Computed values

| Formula | Space group | Case | Theory | Remark | Result |
|---|---|---|---|---|---|
| InPtSr | - | (001)-oriented slab, around 14 Å in thickness, indices relative to the ordered structure's axes, outermost Pt exchanged for Ni | PBEsol | - | DOS within ~0.2 eV of EF 0.531 states/eV per atom |
| Nb7Rh6 | R-3m | (10-11) facet, film thickness 4.4 Å | r2SCAN+SOC | - | DOS within ~0.2 eV of EF 1.317 states/eV per atom |
| CuSrZn3 | Cmcm | (100) facet, film thickness 9.0 Å | r2SCAN+D3(BJ) | - | DOS within ~0.2 eV of EF 0.521 states/eV per atom |
| Cu2MgPd3 | - | (10-10)-oriented slab, approximately 7 Å thick, {211} in cubic notation | PBEsol | - | DOS within ~0.2 eV of EF 0.313 states/eV per atom |
| Sc3Se2Te2 | C2/m | (110) facet, film thickness 7.4 Å | r2SCAN | - | DOS within ~0.2 eV of EF 0.418 states/eV per atom |
| Fe2MnNi3 | P4/nmm | (100) facet, film thickness 3.5 Å | LDA | - | DOS within ~0.2 eV of EF 1.072 states/eV per atom; highest spin magnetic moment among all atomic sites 3.937 μB |
| Ag4Sc5Zn | P4/mmm | (101) facet, film thickness 6.6 Å | r2SCAN+D3(BJ)-ATM | doubtful | DOS within ~0.2 eV of EF 0.781 states/eV per atom |
| MgAg2Zn | Fm-3m | (110) surface, 11.3 Å film | WC | - | DOS within ~0.2 eV of EF 0.384 states/eV per atom |